Computed values

With SCAN, we obtain for monoclinic Li2TeI3Br3 in Cm (remark: doubtful: it includes the strain energy of another functional's geometry) an energy of mixing from Li2TeI6 and Li2TeBr6 in the P-31m structure of 6.468 meV/atom.